Calculations on Ag2In intermetallic in C2/c, No. 15 with BLYP yield a density of states within about 0.4 eV of the Fermi level of 0.280 states/eV per atom.